First-principles data

Q: What does DFT (PBEsol) give for Hf2Ru2VN5 (I4/mmm, No. 139)?
A: The calculated band-gap energy is 0.0 eV.